Computed values

Crystal; Space group; Case; Theory; Result
indium gallium aluminum oxide (InGaAl2O6); R3, no. 146; +0.8% isotropic strain within the (0001) plane; PET-OMat-S (machine-learned potential); "energy relative to the unstrained structure 1.768 meV per atom; average in-plane stress (tensile positive) 3.460 GPa"
zinc blende germanium carbide; -; -2% isotropic strain within the (001) plane; revPBE+D3(BJ); "energy relative to the unstrained structure 11.25 meV per atom; average in-plane stress (tensile positive) -7.841 GPa"
potassium zinc oxide (K2Zn6O7); P4_2/mnm, no. 136; -1.5% isotropic strain within the (100) plane; SevenNet-l3i5 (machine-learned potential); "energy relative to the unstrained structure 0.989 meV per atom; average in-plane stress (tensile positive) -2.057 GPa"
barium strontium hafnium oxide (BaSrHf2O6); P4/mmm, no. 123; +1.6% isotropic strain within the (001) plane; DFT (r2SCAN); "energy relative to the unstrained structure 8.192 meV per atom; average in-plane stress (tensile positive) 5.981 GPa"
cobalt nickel silicide (Co2NiSi6); P-3m1, no. 164; strained +3.6% in shear between [1-100] and [11-20]; GFN1-xTB (tight binding); "energy relative to the unstrained structure 2.409 meV per atom; shear stress 1.512 GPa"
indium(II) sulfide (InS); -; sheet, in-plane strain: +1.5%, biaxial; DFT (PBEsol); "energy relative to the unstrained structure 3.382 meV per atom; avg. in-plane σ2D (tension > 0) 1.149 N/m"
Co4GeSi3; R3; +1.5% shear strain between [0001] and [11-20]; PET-OMat-S (machine-learned potential); "energy relative to the unstrained structure 0.832 meV per atom; shear stress 1.541 GPa"
cadmium zinc sulfide (CdZnS2); P3m1, no. 156; +2.4% isotropic strain within the (0001) plane; DFT (PBE); "energy relative to the unstrained structure 7.987 meV per atom; average in-plane stress (tensile positive) 2.382 GPa"
rock salt magnesia; -; +1.6% isotropic strain within the (001) plane; rigid-ion Morse (force field); "energy relative to the unstrained structure 4.605 meV per atom; average in-plane stress (tensile positive) 4.643 GPa"
GeO4Sn; Pmn2_1, no. 31; +1.5% strain along [100], no Poisson relaxation; MACE-MPA-0+D3(BJ) (machine-learned potential); "energy relative to the unstrained structure 2.844 meV per atom; uniaxial normal stress (compression negative) 5.495 GPa"
lithium iron nickel oxide (Li4Fe3NiO8); R-3m, no. 166; -2.4% isotropic strain within the (0001) plane; PET-OMat-S (machine-learned potential); "energy relative to the unstrained structure 11.90 meV per atom; average in-plane stress (tensile positive) -8.915 GPa"
titanium tin selenide (TiSnSe4); -; sheet, in-plane strain: +4.8%, biaxial; DFT-LDA; "energy relative to the unstrained structure 41.43 meV per atom; avg. in-plane σ2D (tension > 0) 3.154 N/m"